DFT results

compound	system	method	remark	mean ΔE$_r$ per molecule [eV]
(110) face of tungsten with a half monolayer of atomic oxygen adsorbed in threefold hollow positions (2×1 periodicity)	full inhibitor layer of aniline (bound by aniline → C6H6N* + ½ H2), A = 1.70 nm², θ = 3.5 molecules nm⁻²	r2SCAN+rVV10	this method missed its lab check on layers' densities and losses	-1.35
pristine TiN(100)	full inhibitor layer of 1,3-diisopropylimidazol-2-ylidene (bound by IiPr → C9H15N2* + ½ H2), A = 1.78 nm², θ = 1.7 molecules nm⁻²	r2SCAN+rVV10	this method missed its lab check on layers' densities and losses; its electronic state is in doubt	-1.57
non-crystalline HfO$_2$ with 6.7 surface OH groups per square nanometer	full inhibitor layer of FC6H4NH2 (bound by FC6H4NH2 + OH* → C6H5NF* + H2O), A = 1.19 nm², θ = 3.3 molecules nm⁻²	rev-vdW-DF2//r2SCAN+rVV10	r2SCAN+rVV10 missed its lab check on layers' densities and losses; one patch of a glass that a learned potential made	0.21
clean iridium (111) surface	full inhibitor layer of butanethiol (bound by BuSH → C4H9S* + ½ H2), A = 1.59 nm², θ = 5.7 molecules nm⁻²	r2SCAN+rVV10	this method missed its lab check on layers' densities and losses	-1.83